Computed values

PBEsol+DMFT predicts that trigonal Fe7Al2 in P-3m1, #164 (at 3 gigapascals) has a largest lasting moment of a d shell in the paramagnet of 2.273 μB and a largest instantaneous moment of a d shell of 2.580 μB.